Simulation summary

## NaLi3Be2S4 (Cm, #8), pressure: 4 GPa
DSH results
computed electronic band gap: 5.99 eV

## Ta3Ni2 (I4/mmm, #139)
r²SCAN results
average DOS within approximately ±0.2 eV of the Fermi level: 0.701 states/eV per atom

## Ba4C3F (Pm-3m, #221)
GGA-PBEsol results
ΔEf: 0.24 eV per atom

## Cs2ZrBr3Cl3 (P1)
LDA results
remark: doubtful
harmonic mean of the directional hole effective masses: 1.410 m0

## Ca2PtAu5Al4 (Cmmm)
r²SCAN results
ΔEf: -0.66 eV per atom

## Ca4Au2SbP (P2/m)
GGA-PBEsol results
computed electronic band gap: 0.00 eV

## BaPtZnAl2 (I4mm, #107)
HSEsol+SOC results
V/N: 21.4 Å³ per atom

## SiGe (P21, #4), ε = -3% along [100], all other strain components zero
PET-MAD-S 1.6 (machine-learned potential) results
E_strain: 10.08 meV/atom
uniaxial stress (tension positive): -5.627 GPa

## Ni2PdIn (P4/mmm, #123)
r²SCAN results
V/N: 13.8 Å³ per atom

## CsRbSe (F-43m, #216)
MS2 results
computed smallest valence-to-conduction band gap at the same k-point: 2.641 eV

## MgB2SiN4 (I-42m)
r2SCAN+D3(BJ)-ATM results
lowest zone-center optical phonon frequency (negative if imaginary): 389.5 cm-1
mean electronic dielectric constant ε∞: 4.594
orientationally averaged refractive index in the long-wavelength limit: 2.143
birefringence (ne − no): 0.024

## NiCu (I41/amd, #141)
SevenNet-l3i5 (machine-learned potential) results
ΔEf: 0.02 eV per atom

## Mg4PbSiO8 (P3m1)
HSE06+BSE results
electron–hole binding energy of the lowest direct excitonic state: 1.047 eV
E_opt (first bright exciton): 2.786 eV

## PdNiGe (P4/nmm, #129), (110) in-plane biaxial strain of -1.5%
r²SCAN results
remark: without LO-TO splitting
maximum zone-center phonon frequency (no LO-TO splitting): 311 cm-1

## Cd2Mg3ZnS6 (P1)
MACE-MPA-0 (machine-learned potential) results
ΔEf: -1.06 eV per atom

## CuAuSn (I4/mmm, #139), (001) in-plane biaxial strain of +1%
PET-OMAD-S (machine-learned potential) results
remark: without LO-TO splitting
maximum zone-center phonon frequency (no LO-TO splitting): 179 cm-1